DFT results

| formula | case | theory | remark | lowest-formation-energy charge state at the VBM of monoclinic HfO₂ [e] | thermodynamically stable charge q with EF at EC of monoclinic HfO₂ [e] |
|---|---|---|---|---|---|
| O_i near the m-HfO₂(001)/a-SiO₂ interface | depth of 5.4 Å in amorphous SiO₂ from interface 2, 2 Si neighbor(s) in charge state 0, 2 Si neighbor(s) in charge state -2 | DFT-r2SCAN | one site in one model; shallow levels aren't counted; the defect moves or rebonds away from this site | 0.00 | -2 |